Simulation summary

SiF2CH3(a) → CH3(a) + SiF2(a), CoSi(100), Co/Si termination by RPBE//rev-vdW-DF2 (remark: not checked against measurements) => reaction energy (each species adsorbed separately) 0.42 eV
Al3YN4 [Cm], H-for-N substitution (H_N), an ordered alloy, on the 2a site with 2 Al + 2 Y neighbours at a mean 1.99 Å by HSE06 => emission width at 300 K (hole capture at charge +1) 0.64 eV
3R-molybdenum(IV) sulfide, interstitial Al atom (Al_i), in the growth that favours it most, with chemical potentials relative to the elements of -1.21 eV for Al by r2SCAN+rVV10 with HSE06 band edges + a hydrogenic model with r2SCAN's band mass (remark: a lower state may be missing; not checked against measurements) => formation energy with Fermi level at valence band top (charge 0) 3.10 eV
pristine Ru(0001), reaction [C7H5O]* + HfCl4 → Cl* + [C7H5O]HfCl3* at a full inhibitor layer of benzaldehyde (bound by benzaldehyde → C7H5O* + ½ H2; 2.5 per nm²), 1.57 nm² cell, gas at 10 Pa by transition-state theory on rev-vdW-DF2//r2SCAN+rVV10 (remark: not checked against measurements; an unconfirmed saddle; the product can fall back, so it assumes a further step that takes 1 s; with estimated vibrations) => log10 of the net rate per site in s⁻¹, ignoring competing reactions (150 °C) -2.5, log10 of the net rate per site in s⁻¹, ignoring competing reactions (250 °C) -4.1, log10 of the net rate per site in s⁻¹, ignoring competing reactions (350 °C) -5.5
thermal ALD of TaSi2 on Si-terminated TaSi2(10-12) from Ta(CH3)3Cl2, then Si3H8, doses: 10 Pa for 2 s then 100 Pa for 10 s, with 5 s purges by a mean-field microkinetic model on RPBE//rev-vdW-DF2 (worse than guessing on published processes) (remark: this model missed its lab check; the model has no sink for the precursor's carbon, so any that stays limits growth; saturation is unsure, as dense layers rebuild the surface; no growth of TaSi2; that may be false, as this functional puts deposition too far uphill) => net Si growth per cycle (100 °C) 0.00 atoms/nm², net Ta growth per cycle (100 °C) 0.00 atoms/nm², net Si growth per cycle (200 °C) 0.00 atoms/nm², net Ta growth per cycle (200 °C) 0.00 atoms/nm², net Si growth per cycle (300 °C) 0.00 atoms/nm², net Ta growth per cycle (300 °C) 0.00 atoms/nm²
bare (010) face of beta-phase Ga2O3, ligand transfer O* + MoF6 → O-MoF5* + F*, which hands F to a top Ga atom (originally bonded to 3 O), 1.37 nm² cell by r2SCAN+rVV10 (remark: not checked against measurements; a surface atom is also pulled from its site; the surface is metastable, as it has a lower form) => adsorption energy before reaction (negative if bound) -3.11 eV
wolfram [Im-3m], Ga on W's site at the top of the slip by 1/2[1-11] on (110) by r²SCAN (remark: not checked against measurements) => segregation energy (on the site nearest the fault plane, negative if bound) -0.828 eV, change in the fault energy per 1% of sites (estimated for a dilute random solution) -34.8 mJ/m²
I-covered RuAl(110) at a coverage of 1.0 I atoms/nm², starting from the clean surface, 1.00 nm² cell by r2SCAN+rVV10 (remark: its electronic state is in doubt; r2SCAN+rVV10's magnetism here may be an artefact) => number of broken back bonds in the cell 0.0
wurtzite AlN [P63mc], interstitial O, charge 0, Cs symmetry by RPBE at r2SCAN's lattice => bond length O-N (at the defect) 1.479 Å
indium gallium zinc oxide [P2/m], Li-N pair (Li_Zn–N_O), Ga and Zn ordered in rows, charge -1, spin 1/2, on the O site with 2 Ga and 2 Zn at a mean 2.03 Å, about Cs symmetry, nucleus: Li with 4 O at 1.89 to 2.03 Å, part of the defect, 2.57 Å from the atom with the most spin by PBEsol on HSE06 geometries => isotropic ⁷Li hyperfine coupling a -0.88 MHz, axial ⁷Li hyperfine coupling b (A∥ = a + 2b) 1.80 MHz, quadrupole coupling eQVzz/h of ⁷Li 0.07 MHz, net spin on the atom (in its Voronoi cell) 0.009 electrons
molybdenum monophosphide [P-6m2], free-standing 4.93 nm thick (0001) film, 31 atomic layers, both faces Mo-terminated by RPBE on rescaled r2SCAN geometries (remark: not checked against measurements) => excess energy over the bulk crystal (0 K, surplus atoms referred to Mo metal) 0.108 eV/atom, excess energy per nominal surface area (0 K, surplus atoms referred to Mo metal) 2.93 J/m²
reaction Al(N(CH3)2)2(iPr-amd)* → Al(N(CH3)2)(iPr-amd)* + N(CH3)2* on Al/Ni-terminated NiAl(110), iPr-amd: N,N'-diisopropylacetamidinate by harmonic transition-state theory on RPBE//rev-vdW-DF2 (remark: the reactant is unbound in this method, so this means little) => log10 of the forward rate constant in s⁻¹ (200 °C) 8.0, log10 of the forward rate constant in s⁻¹ (300 °C) 8.7, log10 of the forward rate constant in s⁻¹ (400 °C) 9.2
elemental silicon, Ga-C pair (Ga_Si–C_i), net spin 0 μB at charge +1 and 1 μB at charge 0, in a metastable form at charge 0 by HSE06 (remark: it has rearranged away from the named sites; such values missed their lab check) => relaxation energy (charge +1, from the geometry of charge 0) 0.45 eV
wurtzite beryllia, Li-for-Be substitution (Li_Be), charge -1, no free-carrier scattering, 1e20 defects/cm³, averaged over directions by HSE06 (partly with r2SCAN force constants) + T-matrix and Boltzmann transport (remark: the same calculation in r2SCAN missed its lab check on dopants that give free carriers; the defect's scattering is probably a little low) => lattice thermal conductivity at 300 K (with only the defect's force-constant change) 239 W/(m K)
the gas-phase oxidative addition CuCl + N2H4 → Cu(NH2)2Cl by transition-state theory with Eckart tunneling on r2SCAN-D4//ωB97X-D3(BJ) (remark: the same calculation in ωB97M-V missed its lab check on rates; spin-contaminated; may be far slower at low pressure; the pair may be trapped as a complex) => log10 of the rate constant in cm³ molecule⁻¹ s⁻¹ (100 °C, high-pressure limit) -9.3, log10 of the rate constant in cm³ molecule⁻¹ s⁻¹ (200 °C, high-pressure limit) -9.3, log10 of the rate constant in cm³ molecule⁻¹ s⁻¹ (300 °C, high-pressure limit) -9.3, log10 of the rate constant in cm³ molecule⁻¹ s⁻¹ (400 °C, high-pressure limit) -9.2
pristine Pt(111), tetrakis(dimethylamido)hafnium adsorbed on a full inhibitor layer of 3-hexyne (bound by hexyne → C6H9* + ½ H2; 3.0 per nm²), less one molecule per cell,, 1.67 nm² cell, gas at 10 Pa by transition-state theory on rev-vdW-DF2//r2SCAN+rVV10 (remark: not checked against measurements; with estimated vibrations) => log10 of the equilibrium fractional coverage by the intact molecule, ignoring reactions (250 °C) -7.5